DFT results

Q: What does DD-RSH-CAM give for substitutional molybdenum on the tantalum site in B-Ta2O5?
A: The max. stable charge state q is 1 e.